1. HF on fluorinated r-GeO2(110) with terminal and bridging F densities of 5.6 and 5.6 nm⁻², molecularly adsorbed at 0.93 per nm²: r2SCAN+rVV10 shortest hydrogen bond (F-H···F), adsorbate H to acceptor 1.87 Å, largest Δd(F-H) on adsorption 0.009 Å